PBE+D4 predicts that a (11-20)-oriented CaCdF<sub>4</sub> surface (R-3m) (7.6 Å film) has a surface formation energy of 0.68 J/m². SevenNet-l3i5 (machine-learned potential) gives a (001)-oriented GeNiTi surface (Pnma) (3.5 Å film) a surface formation energy of 1.61 J/m². PET-OMat-S (machine-learned potential) gives a (100)-oriented LaPd<sub>2</sub>Sb<sub>2</sub> surface (P4/nmm) (6.9 Å film) a surface formation energy of 0.72 J/m². LDA gives a (100)-oriented Cl<sub>2</sub>MgNa<sub>4</sub>Te<sub>2</sub> surface (I4/mmm) (11.8 Å film) (remark: doubtful: it includes the strain energy of another functional's geometry) a surface formation energy of 0.23 J/m².